Simulation summary

1. V2N (P-31m), O migration by the interstitial mechanism, at the highest saddle for diffusion in three dimensions, O next to 6 V, host N displaced off the lattice sites: DFT-r2SCAN shortest O-V interatomic distance 1.99 Å, off-centre distance of oxygen from the closest ideal nitrogen site (vacated) 0.05 Å